Calculated properties

* SrGaWO5 (space group C2/c): r2SCAN+U and HSE06 (remark: has imaginary modes) electronic permittivity 4.88, refractive index 2.21, birefringence 0.634, reflectance below the gap 0.142, electronic polarisability 14.7 Å³ per formula unit, highest polar longitudinal frequency 808 cm-1
* Al1 F6 In1 Mg1 (space group P312): HSE06 electronic permittivity 2.26, refractive index 1.50, birefringence 0.001, reflectance below the gap 0.040, electronic polarisability 9.58 Å³ per formula unit
* Mn1 O24 P6 V3 (space group P1): HSE06 electronic permittivity 4.30, refractive index 2.07, birefringence 0.063, reflectance below the gap 0.122, electronic polarisability 52.6 Å³ per formula unit
* Ba1 O5 Pd1 Sm2 (space group P4/mbm): HSE06 electronic permittivity 4.72, refractive index 2.17, birefringence 0.090, reflectance below the gap 0.137, electronic polarisability 17.3 Å³ per formula unit
* Li4(BH4)(NH2)3 (space group I213): HSE06 electronic permittivity 2.49, refractive index 1.58, birefringence 0.000, reflectance below the gap 0.050, electronic polarisability 11.4 Å³ per formula unit
* Li2HfO3 (space group C2/c): r²SCAN electronic permittivity 3.72, ionic permittivity 24.8, refractive index 1.93, birefringence 0.127, reflectance below the gap 0.100, electronic polarisability 6.76 Å³ per formula unit
* Sr3CaF8 (space group I4/mmm): r²SCAN electronic permittivity 2.17, ionic permittivity 4.79, refractive index 1.47, birefringence 0.000, reflectance below the gap 0.037, electronic polarisability 12.4 Å³ per formula unit
* Ca2 O1 Te1 (space group P4/nmm): r²SCAN electronic permittivity 5.12, ionic permittivity 8.13, refractive index 2.26, birefringence 0.111, reflectance below the gap 0.150, electronic polarisability 12.7 Å³ per formula unit